First-principles data

perovskite KZnF3 (space group Pm-3m) | r²SCAN | shortest Zn–F distance 2.02 Å | shortest K–F distance 2.86 Å
tetragonal ordered Sr0.5Ca0.5O (space group P4/mmm, No. 123) | r²SCAN | shortest Ca–O distance 2.50 Å | shortest Sr–O distance 2.50 Å
matlockite-type barium hydride chloride | r²SCAN | shortest Ba–H distance 2.66 Å | shortest Ba–Cl distance 3.23 Å
monoclinic ytterbium niobate (space group C2/c, No. 15) | r²SCAN | shortest Nb–O distance 1.86 Å | shortest Yb–O distance 2.28 Å